First-principles data

Q: What does Boltzmann equation in r2SCAN, with Na's mass set to 85.5 give for NaNiIO6 in P312 (temperature: 300, grain: 20, mass of: Na, mass: 85.5)?
A: The mean lattice thermal conductivity at 300 K by the Boltzmann equation in r2SCAN, with one element's mass changed is 8.12 W/(m K), the lattice thermal conductivity in its best direction at 300 K by the Boltzmann equation in r2SCAN, with one element's mass changed is 11.33 W/(m K), the lattice thermal conductivity in its worst direction at 300 K by the Boltzmann equation in r2SCAN, with one element's mass changed is 1.71 W/(m K), the ratio of the best direction's lattice thermal conductivity to the worst's at 300 K by the Boltzmann equation in r2SCAN, with one element's mass changed is 6.64, the mean lattice thermal conductivity with one isotope of each element at 300 K by the Boltzmann equation in r2SCAN, with one element's mass changed is 8.23 W/(m K) and the mean width of the phonons, as a share of their frequency, at 300 K by the Boltzmann equation in r2SCAN, with one element's mass changed is 0.85 %.

Q: What does DFT (r2SCAN) give for NaBC in P63/mmc?
A: The net magnetic moment is 0.0 μB/atom.

Task: estimate the DFT (r2SCAN) result for Y4CuTe3 in Cmmm.
Answer: formation energy -1.2 eV/atom

Task: estimate the DFT (r2SCAN) result for Sc4NiIr2 in R-3m.
Answer: density 8.08 g/cm³, energy above competing phases -8 meV/atom, cohesive energy 5.85 eV/atom and states at Fermi level 0.51 per eV per atom

Q: What does DFT (r2SCAN) give for TlTeI3 in P1?
A: The net magnetic moment is 0.0 μB/atom.

Task: estimate the DD-RSH-CAM with spin-orbit coupling result for Cu3TaTe4 in P-43m.
Answer: calculated excess of the least direct gap over the band gap by DD-RSH-CAM 0.68 eV

Q: What does r2SCAN+DMFT at 600 K with no U on the anions, paramagnetic, at long wavelengths give for CrVO4-III?
A: The long-wave refractive index by DMFT is 2.346.

Task: estimate the r2SCAN+rVV10 result for NaBiGeTe3 in P3m1.
Answer: lattice thermal conductivity along a at 300 K by the Boltzmann equation in r2SCAN 1.00 W/(m K), lattice thermal conductivity along b at 300 K by the Boltzmann equation in r2SCAN 1.00 W/(m K), lattice thermal conductivity along c at 300 K by the Boltzmann equation in r2SCAN 0.49 W/(m K), free path beyond which half of the heat is carried at 300 K by the Boltzmann equation in r2SCAN 8.1 nm, mean lattice thermal conductivity with one isotope of each element at 300 K by the Boltzmann equation in r2SCAN 0.83 W/(m K) and share of the heat-carrying phonons' scattering that is by four-phonon collisions at 300 K by the Boltzmann equation in r2SCAN 11.4 %